Simulation summary

With r2SCAN+rVV10, we obtain for the reaction O-H* + SiMe3Cl → O-SiMe2Cl* + CH4 (first ligand exchange) on silanol-terminated SiO$_2$(101) in the α-cristobalite structure, α$_{OH}$ = 4.9 OH/nm² (single silanols only) (1.63 nm² surface cell) (remark: not checked against measurements) a ΔE$_{ads}$ before reaction (negative if bound) of -0.54 eV and a reaction energy at the most stable site found, from separated reactants to separated products of -1.64 eV.
With r2SCAN on r2SCAN+rVV10 geometries, we obtain for a C atom (bonded to O and Mo, and to 3 Mo of the surface) of intact adsorbed Mo(CO)6 on 0.5 ML O(3-fold hollow)/Mo(110)-(2×1) (adsorption density 0.89 nm⁻²) (remark: at best metastable, as a reacted form is lower) a ground-state Bader charge of C of 0.07 e, a Bader charge of C with the core hole (hole charge included) of -0.54 e and an adsorbate's uptake of Bader electrons in response to core ionisation (overstates the charge transfer) of 1.11.
With ωB97M-V//ωB97X-D3(BJ), we obtain for the gas-phase dissociative ionization e⁻ + ZnEt(NEt2) → ZnEt⁺ + NEt2 + 2 e⁻ (remark: not checked against measurements) a thermochemical threshold at 0 K of 9.99 eV.
With ωB97M-V//ωB97X-D3(BJ), we obtain for the gas-phase ion-pair dissociation e⁻ + SeO$_2$Br → SeOBr⁺ + O⁻ + e⁻ (remark: not checked against measurements) a thermochemical threshold at 0 K of 10.29 eV.
Calculations on an isolated slab of 8 cation layers cleaved from bulk α-Al$_2$O$_3$ (corundum, R$\bar{3}$c) along the (01$\bar{1}$2) plane (+2% biaxially strained bare slab, indexed to a 4.8 × 4.8 × 13.0 Å cell) with one-shot HSE06 on r2SCAN+rVV10 orbitals and geometries (remark: not checked against measurements; the k-mesh can miss a band edge) yield an average bulk-based EA of the two surfaces of 0.29 eV.
Calculations on MoOBr2 adsorbed on Si-terminated hexagonal MoSi2(10-11) with RPBE//rev-vdW-DF2 (remark: the same calculation in rev-vdW-DF2 missed its lab check on binding energies) yield a G$_{ads}$ (harmonic), 10 Pa, 200 °C of -1.22 eV, a G$_{ads}$ (harmonic), 10 Pa, 300 °C of -0.92 eV and a G$_{ads}$ (harmonic), 10 Pa, 400 °C of -0.61 eV.
With rev-vdW-DF2, we obtain for adsorbed CH$_3$CH$_2$CH$_3$ on the Si-terminated (011) surface of MnP-type RhSi (axis convention b < a < c) (remark: this method missed its lab check) an adsorption energy E$_{ads}$ (negative = bound) of -0.36 eV and an E$_{form}$ using CH$_4$ gas and H$_2$ gas as references of 0.97 eV.
Calculations on a Ga atom (neighbours O at 1.84, 1.86, 1.91 and 1.94 Å; nearest metal Ga at 2.81 Å; 4.01 Å from the defect) at an O vacancy holding two H (charge +1; as H2; the missing O was bonded to 1 Ga and 2 Zn; nearest metals Ga at 1.8 Å, Zn at 2.6 Å, Zn at 2.8 Å, In at 3.1 Å and Ga at 3.7 Å) in amorphous InGaZnO$_4$ with a low mass density of 4.75 g cm⁻³ with HSE06 on r2SCAN geometries (remark: not checked against measurements; a learned potential made the glass; the structure isn't a minimum in HSE06; this method's Ga and In couplings were 30 to 70% too small in two measured radicals; the isotropic part lacks core polarization; this form is never the stable one in HSE06) yield a ⁶⁹Ga isotropic HFC constant of 33.4 MHz, a smallest-magnitude ⁶⁹Ga A-tensor principal value of 32.1 MHz, a ⁶⁹Ga hyperfine coupling A$_{yy}$ (intermediate-magnitude principal value) of 33.2 MHz and a ⁶⁹Ga hyperfine coupling A$_{zz}$ (largest-magnitude principal value) of 35.1 MHz.